Simulation summary

At the PBEsol level, Ruddlesden-Popper Sr2TiO4 with 1 La_Sr + 1 Al_Ti in a supercell of 4 formula units (lowest arrangement found, stress-free, space group Pmm2, the ideal Ruddlesden-Popper cell's axes a ≤ b) (remark: the same calculation in r2SCAN+rVV10 missed its lab check) shows a soft-mode frequency along the a axis of 28 cm^-1, a soft-mode frequency ω_s in the b direction of 28 cm^-1, a soft-mode frequency (E ∥ c) of 221 cm^-1, a soft-mode fraction of the ionic dielectric constant along a of 0.28, a fraction of the b-axis ionic permittivity due to the soft mode of 0.28 and a Δε_soft/ε_ion along c of 0.36. At the r2SCAN+rVV10 level, Al-doped rutile TiO2 with 2 Al replacing Ti and 1 O vacancy per 8 formula units (lowest-energy configuration found, (110) film under +1% biaxial strain, space group Cm, ideal rutile axes with a ≤ b) (remark: this method missed its lab check; r2SCAN+rVV10 missed a lab check of how strain shifts anatase's soft mode; undoped rutile TiO2 comes out much too soft) shows a soft-mode frequency along the a axis of 245 cm^-1, a soft-mode frequency ω_s in the b direction of 245 cm^-1, a soft-mode frequency (E ∥ c) of 113 cm^-1, a soft-mode fraction of the ionic dielectric constant along a of 0.13, a fraction of the b-axis ionic permittivity due to the soft mode of 0.13 and a Δε_soft/ε_ion along c of 0.77.